Calculated properties

## AuRhSe2 (R-3m)
r2SCAN shifted to the HSE06 gap results
refractive index at 589 nm (across c): 4.29
refractive index at 589 nm (along c): 4.91

## SrCuCr2O8 (P-1)
r2SCAN shifted to the HSE06 gap results
refractive index at 589 nm (at 36° from c): 2.15
refractive index at 589 nm (at 53° from a): 2.23
refractive index at 589 nm (at 22° from b): 2.28

## PbZnBr4 (I41/amd)
r2SCAN shifted to the HSE06 gap+SOC results
refractive index at 589 nm (across c): 2.25
refractive index at 589 nm (along c): 2.23

## CaBr2·4H2O (P-1)
r2SCAN+rVV10 shifted to the HSE06 gap results
refractive index at 589 nm (at 41° from a): 1.66
refractive index at 589 nm (at 38° from c): 1.70
refractive index at 589 nm (at 45° from b): 1.71

## BaSrVF6 (P-31c)
r2SCAN+U shifted to the HSE06 gap results
refractive index at 589 nm (across c): 1.48
refractive index at 589 nm (along c): 1.46

## LaTcO4Cl (C2/m)
r2SCAN shifted to the HSE06 gap results
refractive index at 589 nm (along b): 1.88
refractive index at 589 nm (at 10° from a): 2.02
refractive index at 589 nm (at 24° from c): 2.07

## K3CePu2O9 (Cm)
r2SCAN shifted to the HSE06 gap results
refractive index at 589 nm (at 33° from a): 2.27
refractive index at 589 nm (along b): 2.68
refractive index at 589 nm (at 33° from c): 3.04

## ordered Rb1.5K0.5MnCl4 (P-3m1)
r2SCAN+U+rVV10 shifted to the HSE06 gap results
refractive index at 589 nm (across c): 1.60
refractive index at 589 nm (along c): 1.63

## CsAgPuCl6 (P-31c)
r2SCAN+rVV10 shifted to the HSE06 gap results
refractive index at 589 nm (across c): 1.93
refractive index at 589 nm (along c): 1.76

## CuCo(PO4)2 (P21/m)
r2SCAN+U shifted to the HSE06 gap results
refractive index at 589 nm (at 24° from a): 1.89
refractive index at 589 nm (along b): 2.28
refractive index at 589 nm (at 30° from c): 3.25

## C7H9ClN4O2 (P-1)
r2SCAN+rVV10 shifted to the HSE06 gap results
refractive index at 589 nm (at 36° from b): 1.54
refractive index at 589 nm (at 39° from a): 1.92
refractive index at 589 nm (at 32° from c): 2.42

## C4H5N9Zn (P21/c)
r2SCAN+rVV10 shifted to the HSE06 gap results
refractive index at 589 nm (at 9° from c): 1.65
refractive index at 589 nm (along b): 1.69
refractive index at 589 nm (nearly perpendicular to the bc plane): 1.71

## KCoScBr6 (C2)
r2SCAN+U+rVV10 shifted to the HSE06 gap results
refractive index at 589 nm (along c): 1.88
refractive index at 589 nm (along b): 1.92
refractive index at 589 nm (along a): 1.92

## C5H9CuNO5 (P-1)
r2SCAN+rVV10 shifted to the HSE06 gap results
refractive index at 589 nm (at 17° from b): 1.56
refractive index at 589 nm (at 33° from a): 1.60
refractive index at 589 nm (at 44° from c): 1.73

## Sc2PuCl6 (C2/m)
r2SCAN+rVV10 shifted to the HSE06 gap results
refractive index at 589 nm (along b): 0.74
refractive index at 589 nm (at 54° from a): 2.15
refractive index at 589 nm (at 33° from c): 1.97

## C24H22FeN4O2 (P-1)
r2SCAN+rVV10 shifted to the HSE06 gap results
refractive index at 589 nm (at 38° from c): 1.69
refractive index at 589 nm (at 14° from a): 1.83
refractive index at 589 nm (at 30° from b): 1.88